{"compound": "Ti₃NbMo₂C₆", "space_group": "#12", "method": "r²SCAN", "V/N [Å3/atom]": 10}